Simulation summary

SrLa7(010) surface in Immm, 11.4 Å slab by vdW-DF2 -> average DOS within approximately ±0.2 eV of the Fermi level 1.546 states/eV per atom
Ca2MgRh2 in P4/mbm, (100) surface, 13.9 Å film by LDA -> average DOS within approximately ±0.2 eV of the Fermi level 0.420 states/eV per atom
LaCuIn2, (001) film, with a thickness of about 11 Å, orientation given in the ordered crystal's own axes by HSE06 -> average DOS within approximately ±0.2 eV of the Fermi level 0.545 states/eV per atom
FeCo5Al4(110) surface in P4/mmm, 8.0 Å slab by PBEsol -> average DOS within approximately ±0.2 eV of the Fermi level 0.716 states/eV per atom, near-E_F spin polarization -16.95 %, maximum local spin moment 2.830 μB
LaTi2Rh2(100) surface in I4/mmm, 4.3 Å slab by TM (remark: doubtful) -> average DOS within approximately ±0.2 eV of the Fermi level 1.425 states/eV per atom
Zr5C2N3 in I4/mmm, (110) surface, 4.6 Å film by PBEsol -> average DOS within approximately ±0.2 eV of the Fermi level 0.411 states/eV per atom
Zr3NbN4(11-20) surface in R-3m, 8.0 Å slab by optB88-vdW -> average DOS within approximately ±0.2 eV of the Fermi level 0.542 states/eV per atom
Ti2Se3 in R-3c by PBEsol -> average DOS within approximately ±0.2 eV of the Fermi level 0.807 states/eV per atom